Simulation summary

CoNiCu (space group I4mm)
functional: HISS
net moment: 0.95 μB per atom

Sc2Fe2Al (space group Immm, #71)
functional: DFT-PBEsol
net moment: 0.20 μB per atom

Ag2AuCoO4 (space group Pm)
functional: hybrid DFT (HSE06)
net moment: 0.00 μB per atom

MoCo3 (space group Pm-3m, #221)
functional: DFT-PBEsol
net moment: 0.13 μB per atom

PdNi2AgCu2 (space group Cmmm, #65)
functional: rMS-RPBEl
net moment: 0.21 μB per atom

MnZrF6 (space group R-3, #148), on the lattice of MnVF6
functional: DFT (r2SCAN)
net moment: 0.62 μB per atom

KFeO3 (space group R3, #146)
functional: mBJ
net moment: 0.00 μB per atom

CoMo3 (space group Immm, #71)
functional: DFT (LDA)
net moment: 0.26 μB per atom